First-principles data

Formula & Space group & Case & Theory & Remark & Result & experiment \\
\hline
CoBr2 & - & sheet, two layers, parallel, Br over Br & LDA (VWN) & - & largest on-site spin moment 2.406 Bohr magnetons & - \\
Bi$_2$AlRuO$_6$ & R3 & superlattice, 1/1 stacking & GGA-PBEsol & - & largest on-site spin moment 0.660 Bohr magnetons & - \\
VGeO$_4$ & Cmmm & superlattice, 1/1 stacking & GGA-PBE & - & largest on-site spin moment 0.850 Bohr magnetons & - \\
rhodochrosite (MnCO3) & R-3c & - & GGA-PBEsol & not the ground state & largest on-site spin moment 4.166 Bohr magnetons & ordered moment = 5 μB (calcite, for Mn) \\
NiClBr & - & free-standing 2D crystal, 2L, θ = 180°, Cl atop Ni & MS2 & - & largest on-site spin moment 1.587 Bohr magnetons & - \\
FeBr$_2$ & - & free-standing 2D crystal & HSE & - & largest on-site spin moment 3.634 Bohr magnetons & - \\
TiGaAl$_2$As$_4$ & P$\bar{4}$m2 & - & rVV10 & - & largest on-site spin moment 0.720 Bohr magnetons & - \\
La$_2$MnCoSiGe & Pmm2 & superlattice, 1/1 stacking & GGA-PBE & - & largest on-site spin moment 0.855 Bohr magnetons & - \\
MnBi$_2$Te$_4$ & - & free-standing 2D crystal & rSCAN & - & largest on-site spin moment 4.331 Bohr magnetons & - \\
VTe$_2$ & - & free-standing 2D crystal & LDA & - & largest on-site spin moment 0.806 Bohr magnetons & - \\
CoCl2 & - & sheet, two layers, parallel, Cl over Cl & rev-vdW-DF2 & - & largest on-site spin moment 2.481 Bohr magnetons; bilayer binding energy 0.160 J/m2 & - \\
CdMnO2 & P3m1 & - & LDA & not the ground state; doubtful & largest on-site spin moment 3.617 Bohr magnetons & - \\
Co$_2$NiPtGe$_2$Si$_2$ & P4mm & superlattice, 2/2 stacking & GGA-PBEsol & - & largest on-site spin moment 0.359 Bohr magnetons & - \\
VCrS$_4$ & P222$_1$ & superlattice, 2/2 stacking & GGA-PBE & - & largest on-site spin moment 2.272 Bohr magnetons & - \\
BaSrMnWO6 & #216 & (1,1) superlattice & HSEsol & - & largest on-site spin moment 4.502 Bohr magnetons & - \\
MnS2 & - & sheet, two layers, turned 180°, S over Mn & r²SCAN & - & largest on-site spin moment 2.933 Bohr magnetons & - \\